Computed values

formula	space group	method	V/N [Å3/atom]
rhombohedral hafnium niobium nitride HfNb<sub>3</sub>N<sub>4</sub>	R-3m	PET-OMAD-S (machine-learned potential)	10.7